Simulation summary

PBEsol on HSE06 geometries gives a Cu atom occupying a Si lattice site in β-CSi (3C polytype, charge 0, spin 3/2, about Td symmetry, nucleus: Si with 4 C at 1.86 to 1.89 Å, 3.09 Å from the atom with the most spin, mean of 12 alike) (remark: the isotropic part lacks core polarization) an isotropic ²⁹Si hyperfine coupling a of 2.34 MHz and an axial ²⁹Si hyperfine coupling b (A∥ = a + 2b) of -0.51 MHz.